Simulation summary

Compound  Case  Method  Remark  BDE at 0 K [eV]
the gas-phase dissociation Ga(CF3)3 → Ga(CF3)2 + CF3  -  ωB97M-V//ωB97X-D3(BJ)  not checked against measurements  2.99
gas-phase dissociation AlMe2(O2CH) → AlMe2 + O2CH  -  B2GP-PLYP-D3(BJ)//ωB97X-D3(BJ)  not checked against measurements  6.14
the gas-phase dissociation WOF4(OMe2) → WF4(OMe2) + O  -  ωB97M-V//ωB97X-D3(BJ)  not checked against measurements  7.18
gas-phase dissociation Fe(iPr-amd) → Fe + iPr-amd  iPr-amd: N,N'-diisopropylacetamidinato  PBE0-D3(BJ)//ωB97X-D3(BJ)  not checked against measurements; a ground state's spin is unsure  2.93